Calculated properties

We ran r2SCAN meta-GGA on the MnSn₃(001) surface (space group Cmce, No. 64) (a half layer of Sn termination above 4 Sn and, on the other side, a half layer of Sn termination above 2 Mn) and found that its average surface formation energy is 0.69 J/m2 and its average tensile surface stress (τ_11 + τ_22)/2 is -0.1 N/m.
We ran r2SCAN meta-GGA on the (001) surface of TiTa5C3 (space group C2/m) (ending in Ta over Ta2C and Ta and, on the other side, ending in C over Ti) and found that its average surface formation energy is 2.92 J/m2 and its average tensile surface stress (τ_11 + τ_22)/2 is 1.9 N/m.
We ran r2SCAN meta-GGA on the Y₅Ge₆(010) surface (space group Cmmm, No. 65) (Y termination above Ge) and found that its average surface formation energy is 0.84 J/m2 and its average tensile surface stress (τ_11 + τ_22)/2 is 1.5 N/m.
When the Ca₅Bi₃O₁₂(0001) surface (space group P6̄2m, No. 189) (Ca₅O₆ termination above Bi₃O₆ and, on the other side, Bi₃O₆ termination above Ca₅O₆) is calculated with r2SCAN meta-GGA, the average surface formation energy is 1.10 J/m2 and the average tensile surface stress (τ_11 + τ_22)/2 is 1.2 N/m.